HISS predicts that the Ca_Sn defect in rutile SnO2 (P42/mnm, no. 136) (total spin moment of 2 μB in the +2 charge state and 3 μB in the +1 charge state, with a metastable structure in the +2 charge state) (remark: may be a broken-symmetry spin state; the spin is unsure; such values missed their lab check) has an emission width at 0 K (electron capture at charge +2) of 0.55 eV.